compound & symmetry & functional & remark & reciprocal of the direction-averaged inverse hole effective mass [m₀] \\
\hline
cubic perovskite PbSnO3 & Pm-3m & r²SCAN & doubtful & 1.424 \\
trigonal LaLuS$_{3}$ & P3m1 & PBE & - & 0.441 \\